crystal  symmetry  system  functional  remark  result  measured
(100) ThPt2Si2 surface  P4/nmm  8.5 Å film  SevenNet-l3i5 (machine-learned potential)  -  γ_surf 1.21 J/m2  -
BN  P-6m2  sheet, 3 layers  HSE06  -  ionization potential 6.62 eV  -
ordered In0.5Al0.5As0.75P0.25  Fmm2  P_Al^{0}, 40-atom cell, from the pure elements  PBE+D3  doubtful: it includes the strain energy of another functional's geometry  ΔE_f 2.46 eV  -
(11-20) ordered PbS0.4Se0.4Te0.2 surface  R-3m  6.5 Å film  HSE03  doubtful: the step to a band edge, which was taken from another method's bands, may not hold here  electron work function 4.36 eV  -
HfTaNbC3  Imm2  Hf_Ta^{0}, 30-atom cell  MS2  -  average DOS within approximately ±0.4 eV of the Fermi level 0.276 states/eV per atom  -
ordered WSe1.5Te0.5  P3m1  V_Se^{0} (site 2 of 3), 24-atom cell  rev-vdW-DF2  -  average nearest-neighbor outward relaxation at the defect site -0.118 Å; maximum atomic displacement in the host lattice 0.147 Å  -
(0001) beta-Si3N4 surface  -  7.3 Å film  PBE0@PBE  -  calculated minimum direct band gap 4.084 eV  bulk Si3N4 (c (cubic), Fd-3m): band gap = 4.8 eV
LaBiPb2  P4/mmm  -  r2SCAN+SOC  doubtful  average DOS within approximately ±0.4 eV of the Fermi level 0.545 states/eV per atom  -
(001) IrPd2NiGe2 surface  P-4m2  6.4 Å film  PET-OMat-S (machine-learned potential)  -  γ_surf 1.08 J/m2  -
(11-20) ordered SnSe0.2Te0.8 surface  R-3m  8.8 Å film  r2SCAN  -  ionization potential 4.55 eV  -
TiRuO4  Cmmm  In_Ti, 1 in 4  LDA  -  average DOS within approximately ±0.4 eV of the Fermi level 0.612 states/eV per atom; net spin magnetisation per cell 0.001 μ_B; maximum local spin moment 0.000 μ_B  -
NbReSi  P31m  -  optB88-vdW  -  average DOS within approximately ±0.4 eV of the Fermi level 0.572 states/eV per atom  -